{"compound": "VNiSi", "space_group": "F-43m", "method": "PET-OMat-S (machine-learned potential)", "shear modulus (VRH average) [GPa]": 72.45, "Hill-averaged Young's modulus [GPa]": 188.5, "c11 [GPa]": 237.8, "c12 [GPa]": 118.1, "c44 [GPa]": 82.33}
{"compound": "CoCl2", "system": "sheet, +3.6% biaxial strain in its plane", "method": "MACE-MPA-0 (machine-learned potential)", "wavenumber of the lowest-lying optical phonon at the Brillouin zone centre (negative if imaginary) [cm-1]": 124.2}
{"compound": "Y2Sc3GaN6", "space_group": "C2/m", "method": "PET-OMAD-S+D3(BJ) (machine-learned potential)", "remark": "without LO-TO splitting", "highest optical phonon frequency at Γ [cm-1]": 638}
{"compound": "SnZnS2", "space_group": "P4mm", "method": "vdW-DF-cx", "wavenumber of the lowest-lying optical phonon at the Brillouin zone centre (negative if imaginary) [cm-1]": -57.96}
{"compound": "LiPbH3", "space_group": "Pm-3m", "method": "PET-MAD-S 1.6 (machine-learned potential)", "bulk elastic modulus [GPa]": 48}
{"compound": "CdSnTe2", "space_group": "P4mm", "method": "rVV10", "density of states within about 0.2 eV of the Fermi energy [states/eV per atom]": 0.392, "⟨vF⟩ [10⁵ m/s]": 4.574}
{"compound": "LuScTa2O8", "space_group": "P2", "system": "-0.75% biaxial strain parallel to (001)", "method": "PBEsol", "E(ε) − E(0) [meV/atom]": 1.362, "direction-averaged in-plane stress σip (positive for tension) [GPa]": -2.182}
{"compound": "ScIn2P2As", "space_group": "P-6m2", "method": "MACE-MPA-0 (machine-learned potential)", "remark": "doubtful: it includes the strain energy of another functional's geometry", "heat of formation [eV/atom]": -0.24}
{"compound": "ordered RuGe0.75Si0.25", "space_group": "R3", "system": "-1.5% biaxial strain parallel to (0001), zero out-of-plane strain", "method": "PBE0@PBE", "remark": "doubtful: the step to a band edge, which was taken from another method's bands, may not hold here", "calculated E_gap [eV]": 0.76}
{"compound": "ThCr2Si2-type BaRu2As2", "space_group": "I4/mmm", "system": "-2.25% biaxial strain in the (001) plane", "method": "PET-MAD-S 1.6 (machine-learned potential)", "E(ε) − E(0) [meV/atom]": 11.36, "direction-averaged in-plane stress σip (positive for tension) [GPa]": -3.804}
{"compound": "Ga2S2Te", "space_group": "I4/mmm", "method": "rSCAN", "remark": "doubtful: it includes the strain energy of another functional's geometry", "heat of formation [eV/atom]": -0.03}
{"compound": "TiSiO4", "space_group": "Cmmm", "method": "HSEsol", "calculated E_gap [eV]": 2.54}
{"compound": "Hf2SnGeO8", "space_group": "Immm", "system": "-1.6% biaxial strain in the (001) plane", "method": "PBE", "atomic volume [Å^3/atom]": 11.7}
{"compound": "K2TaNbO6", "space_group": "Fm-3m", "method": "r2SCAN+D3(BJ)-ATM", "remark": "without LO-TO splitting", "highest optical phonon frequency at Γ [cm-1]": 919}
{"compound": "LaLuTa2S8", "space_group": "Cm", "system": "at the lattice parameters of LaScTa2S8", "method": "PBE", "remark": "doubtful", "electron band mass [mₑ]": 0.58}
{"compound": "ζ-Mn2N", "space_group": "Pbcn", "method": "PBE", "magnetic moment per atom [μB/atom]": 1.36}
{"compound": "Ca5Ge3H", "space_group": "I4/mcm", "system": "+6.75% shear strain between [100] and [001]", "method": "PBE", "remark": "doubtful", "density of states within about 0.4 eV of the Fermi energy [states/eV per atom]": 0.423}
{"compound": "CrMnSe2", "space_group": "Imm2", "system": "on the lattice of CrMnTe2", "method": "LDA", "density of states within about 0.2 eV of the Fermi energy [states/eV per atom]": 0.643, "spin polarization around the Fermi energy [%]": 24.98, "largest atomic spin magnetic moment [μ_B]": 4.054}
{"compound": "AuAlTe2", "space_group": "P-3m1", "method": "PBEsol", "remark": "without LO-TO splitting", "highest optical phonon frequency at Γ [cm-1]": 229}
{"compound": "Y2CdSe4", "space_group": "Fd-3m", "system": "at 1 GPa", "method": "RPBE", "electron band mass [mₑ]": 0.17}
{"compound": "VTaC2", "space_group": "R-3m", "method": "PBE", "atomic volume [Å^3/atom]": 10.2}
{"compound": "GeSi5", "space_group": "P3m1", "method": "PBE+rVV10L", "calculated direct gap Eg,dir [eV]": 1.332}
{"compound": "Li2CaSnO4", "space_group": "P-3m1", "method": "LDA", "heat of formation [eV/atom]": -2.30}
{"compound": "Cd4Al6O12S", "space_group": "I-43m", "method": "PBE0@PBE", "calculated direct gap Eg,dir [eV]": 5.099}